Computed values

Al3 Ru2 (I4/mmm, tetragonal), ruthenium vacancy (V_Ru) diffusion, self-diffusion, rich conditions limited only by precipitation of the pure elements or spontaneous vacancies, not by secondary compounds by RPBE on r2SCAN geometries (remark: the same calculation in r2SCAN missed its lab check; diffusion in real samples may be far faster) → diffusion activation energy at the equilibrium vacancy concentration under Ru-rich conditions 5.18 eV, diffusion activation energy at the equilibrium vacancy concentration under Al-rich conditions 3.50 eV
Al1 Rh1 (Pm-3m, cubic), zirconium diffusing by the vacancy mechanism, substitutional on the Al site, paired with an Al vacancy, chemical potentials limited by the elemental phases or spontaneous vacancy formation, competing compounds neglected by RPBE on r2SCAN geometries (remark: the same calculation in r2SCAN missed its lab check; diffusion in real samples may be far faster) → diffusion activation energy at the equilibrium vacancy concentration under Rh-rich conditions 2.07 eV, diffusion activation energy at the equilibrium vacancy concentration under Al-rich conditions 3.66 eV
N1 V1 (P-6m2, hexagonal), palladium diffusing by the vacancy mechanism, substitutional on the V site, paired with a V vacancy, chemical potentials limited by the elemental phases or spontaneous vacancy formation, competing compounds neglected by optB86b-vdW on r2SCAN geometries (remark: the same calculation in r2SCAN missed its lab check; a structure wasn't relaxed in its final electronic state; diffusion in real samples may be far faster) → diffusion activation energy at the equilibrium vacancy concentration under V-rich conditions 7.03 eV, diffusion activation energy at the equilibrium vacancy concentration under N-rich conditions 4.30 eV
N1 Ti2 (P4_2/mnm, tetragonal), chromium diffusing by the vacancy mechanism, substitutional on the Ti site, paired with a Ti vacancy, chemical potentials limited by the elemental phases or spontaneous vacancy formation, competing compounds neglected by RPBE on r2SCAN geometries (remark: the same calculation in r2SCAN missed its lab check; diffusion in real samples may be far faster) → diffusion activation energy at the equilibrium vacancy concentration under Ti-rich conditions 5.55 eV, diffusion activation energy at the equilibrium vacancy concentration under N-rich conditions 3.77 eV
Al1 Sc1 (Pm-3m, cubic), tantalum diffusing by the vacancy mechanism, substitutional on the Sc site, paired with a Sc vacancy, chemical potentials limited by the elemental phases or spontaneous vacancy formation, competing compounds neglected by DFT (r2SCAN) (remark: this method missed its lab check; diffusion in real samples may be far faster) → diffusion activation energy at the equilibrium vacancy concentration under Sc-rich conditions 2.93 eV, diffusion activation energy at the equilibrium vacancy concentration under Al-rich conditions 1.94 eV
Al1 Mo3 (Pm-3n, cubic), platinum diffusing by the vacancy mechanism, substitutional on the Mo site, paired with a Mo vacancy, chemical potentials limited by the elemental phases or spontaneous vacancy formation, competing compounds neglected by optB86b-vdW on r2SCAN geometries (remark: the same calculation in r2SCAN missed its lab check; an upper bound; diffusion in real samples may be far faster) → diffusion activation energy at the equilibrium vacancy concentration under Mo-rich conditions 5.54 eV, diffusion activation energy at the equilibrium vacancy concentration under Al-rich conditions 5.24 eV
Al1 C1 Ta2 (P6_3/mmc, hexagonal), iridium diffusing by the vacancy mechanism, Al-site substitutional–vacancy pair, vacancy also on the Al site by PBEsol on r2SCAN geometries (remark: the same calculation in r2SCAN missed its lab check; diffusion in real samples may be far faster) → activation energy of diffusion with equilibrium vacancies, referenced to bulk Al 3.89 eV
C1 Zr1 (Fm-3m, cubic), platinum diffusing by the vacancy mechanism, substitutional on the Zr site, paired with a Zr vacancy, chemical potentials limited by the elemental phases or spontaneous vacancy formation, competing compounds neglected by optB86b-vdW on r2SCAN geometries (remark: the same calculation in r2SCAN missed its lab check; a lower path may be missing; diffusion in real samples may be far faster) → diffusion activation energy at the equilibrium vacancy concentration under Zr-rich conditions 10.60 eV, diffusion activation energy at the equilibrium vacancy concentration under C-rich conditions 9.42 eV
Ni2Al3 (P-3m1), Li migration by the vacancy mechanism, on Al's site, paired with a vacancy of Al, rich limits set by the pure elements or spontaneous vacancies, ignoring other compounds by RPBE on r2SCAN geometries (remark: the same calculation in r2SCAN missed its lab check; an upper bound; diffusion in real samples may be far faster) → diffusion activation energy at the equilibrium vacancy concentration under Ni-rich conditions 2.47 eV, diffusion activation energy at the equilibrium vacancy concentration under Al-rich conditions 3.46 eV
B2 Hf1 (P6/mmm, hexagonal), rhenium diffusing by the vacancy mechanism, substitutional on the Hf site, paired with a Hf vacancy, chemical potentials limited by the elemental phases or spontaneous vacancy formation, competing compounds neglected by RPBE on r2SCAN geometries (remark: the same calculation in r2SCAN missed its lab check; may not be converged with the cell's size; diffusion in real samples may be far faster) → diffusion activation energy at the equilibrium vacancy concentration under Hf-rich conditions 9.34 eV, diffusion activation energy at the equilibrium vacancy concentration under B-rich conditions 6.41 eV
Ta (Im-3m, cubic), scandium diffusing by the vacancy mechanism, Ta-site substitutional–vacancy pair, vacancy also on the Ta site by RPBE on r2SCAN geometries (remark: the same calculation in r2SCAN missed its lab check on differences between solutes) → intrinsic diffusion activation energy (equilibrium vacancies) 3.16 eV, Ea for diffusion at constant cv 0.21 eV
OsAl (Pm-3m), Be migration by the vacancy mechanism, on Al's site, paired with a vacancy of Al, rich limits set by the pure elements or spontaneous vacancies, ignoring other compounds by PBEsol on r2SCAN geometries (remark: the same calculation in r2SCAN missed its lab check; an upper bound; diffusion in real samples may be far faster) → diffusion activation energy at the equilibrium vacancy concentration under Os-rich conditions 5.91 eV, diffusion activation energy at the equilibrium vacancy concentration under Al-rich conditions 6.62 eV
Ru1 Si1 (Pm-3m, cubic), scandium diffusing by the vacancy mechanism, substitutional on the Ru site, paired with a Ru vacancy, chemical potentials limited by the elemental phases or spontaneous vacancy formation, competing compounds neglected by DFT (r2SCAN) (remark: this method missed its lab check; may not be converged with the cell's size; an upper bound; diffusion in real samples may be far faster) → diffusion activation energy at the equilibrium vacancy concentration under Ru-rich conditions 4.06 eV, diffusion activation energy at the equilibrium vacancy concentration under Si-rich conditions 3.79 eV
N1 Ta2 (P-31m, trigonal), scandium diffusing by the vacancy mechanism, substitutional on the Ta site, paired with a Ta vacancy, chemical potentials limited by the elemental phases or spontaneous vacancy formation, competing compounds neglected by RPBE on r2SCAN geometries (remark: the same calculation in r2SCAN missed its lab check; diffusion in real samples may be far faster) → diffusion activation energy at the equilibrium vacancy concentration under Ta-rich conditions 5.79 eV, diffusion activation energy at the equilibrium vacancy concentration under N-rich conditions 4.62 eV
Al1 Ru1 (Pm-3m, cubic), rhenium diffusing by the vacancy mechanism, solute Re substituted for Ru plus an Ru vacancy as the starting pair, whose minimum-energy configuration has Re on the Al site, rich conditions bounded by the pure elements or by vacancies forming spontaneously, ignoring competing phases by optB86b-vdW on r2SCAN geometries (remark: the same calculation in r2SCAN missed its lab check; an upper bound; diffusion in real samples may be far faster) → diffusion activation energy at the equilibrium vacancy concentration under Ru-rich conditions 3.80 eV, diffusion activation energy at the equilibrium vacancy concentration under Al-rich conditions 2.54 eV
TiN (Fm-3m), Ir migration by the vacancy mechanism, on N's site, paired with a vacancy of N, rich limits set by the pure elements or spontaneous vacancies, ignoring other compounds by PBEsol on r2SCAN geometries (remark: the same calculation in r2SCAN missed its lab check; diffusion in real samples may be far faster) → diffusion activation energy at the equilibrium vacancy concentration under Ti-rich conditions 3.07 eV, diffusion activation energy at the equilibrium vacancy concentration under N-rich conditions 5.61 eV